Calculations on the elementary step CHNH* + * → HCN* + H* on Ru(10-15) with RPBE//rev-vdW-DF2 (remark: not checked against measurements) yield a reaction energy at infinite separation of the adsorbed species of -0.37 eV.